thorium zinc carbide ThZn2C2 in P-3m1, trigonal by HSE06+D3 → calculated direct band gap 1.48 eV, D_calc 9.33 g/cm3
Hf7O10F8 in P2/m, monoclinic by DFT-HSE06 → calculated direct band gap 5.73 eV, calculated energy gap including spin-orbit interaction 5.64 eV, D_calc 7.56 g/cm3, E_hull (compound itself excluded from the hull) 38 meV/atom
lanthanum actinium fluoride LaAcF6 in P-6m2, hexagonal by DFT-r2SCAN → calculated direct band gap 6.51 eV
lithium strontium nitride LiSrN in P42/mmc, tetragonal by DFT-HSE06 → calculated direct band gap 1.77 eV
Li3MnBr5 in P1 by r2SCAN+U → calculated direct band gap 4.45 eV
vacancy-ordered double perovskite PdCs2Br6 in Fm-3m, cubic by DFT-HSE06 → calculated direct band gap 1.53 eV
SrB4O7 in Pmn21, orthorhombic by DFT-r2SCAN → calculated direct band gap 8.38 eV
Sb4O5 in I-4m2, tetragonal by DFT-HSE06 → calculated direct band gap 3.08 eV
RbTa(AsO4)2 in P-3m1 by DFT-HSE06 → calculated direct band gap 5.25 eV, D_calc 4.08 g/cm3, E_hull (compound itself excluded from the hull) 14 meV/atom
GeAs2Te4 in R-3m, rhombohedral by DFT-HSE06 → calculated direct band gap 0.73 eV
hexagonal GaN by DFT-HSE06 → calculated direct band gap 3.25 eV; vs experiment: band gap = 3.5 eV (wurtzite, 300 K)
ScKSeS in P2/m, monoclinic by DFT-HSE06 → calculated direct band gap 2.46 eV
BiGeSbO6 in P312, trigonal by DFT-HSE06 → calculated direct band gap 4.23 eV, D_calc 7.26 g/cm3, E_hull (compound itself excluded from the hull) -8 meV/atom
HgLiBS3 in Cc, monoclinic by DFT-HSE06 → calculated direct band gap 3.64 eV
sodium zinc aluminum telluride NaZn2AlTe4 in I-4, tetragonal by DFT-HSE06 → calculated direct band gap 2.01 eV
HgCuSBr in Pmma, orthorhombic by DFT-HSE06 → calculated direct band gap 1.95 eV
inverse perovskite AuRb3O by DFT-HSE06 → calculated direct band gap 1.12 eV
CsAlGeS4 in I-4 by DFT-HSE06 → calculated direct band gap 4.37 eV
Li11Si6As5Te22 in P1, triclinic by DFT-HSE06 → calculated direct band gap 1.73 eV
BC6N in P2221, orthorhombic by DFT-HSE06 → calculated direct band gap 4.39 eV
rubidium lithium rhodium hydride Rb2LiRhH6 in P-3m1, trigonal by DFT-HSE06 → calculated direct band gap 4.74 eV
RbAsS2 in C2/c by DFT-HSE06 → calculated direct band gap 2.76 eV
sodium holmium titanium oxide NaHoTi2O6 in Pmc21, orthorhombic by DFT-HSE06 (remark: 4f levels left out) → calculated direct band gap 4.59 eV
Ca-Mn-Bi compound CaMn2Bi2 in P-3m1, trigonal by DFT-HSE06 → calculated direct band gap 1.15 eV